Simulation summary

OH-terminated amorphous HfO₂ (6.7 OH nm⁻²), reaction C4H12NOSi* + H* → C4H13NOSi at a full inhibitor layer of bis(dimethylamino)dimethylsilane (bound by SiMe2(NMe2)2 + H* → SiC4H12N* + C2H7N; 1.7 per nm²), 1.19 nm² surface unit cell by transition-state theory on HSE06-D3(BJ)//r2SCAN+rVV10 (remark: r2SCAN+rVV10 missed its lab check on layers' densities and losses; one patch of a glass that a learned potential made) => Arrhenius activation energy of the forward reaction (250 °C) 0.98 eV, log10 of the rate constant of the forward reaction in s⁻¹ (250 °C) 1.9, log10 of the reverse rate constant in s⁻¹ (250 °C) 12.8, Arrhenius activation energy of desorption of the gaseous product (250 °C) 1.57 eV, log10 of the rate constant of desorption of the gaseous product in s⁻¹ (250 °C) 5.1